Simulation summary

initially clean NiAl(110) after adsorption of 26.0 O atoms per nm², 0.92 nm² slab cell by r2SCAN+rVV10 (remark: a rebuilt layer, which a real surface needn't reach; from a provisional projection) => average ICOHP of uncleaved aluminum–nickel back bonds before the surface is modified (raised surface Al with 4 added O attached) -1.39 eV, ⟨ICOHP⟩ of intact Al–Ni back bonds after modification (lifted surface Al carrying 4 added O) -1.12 eV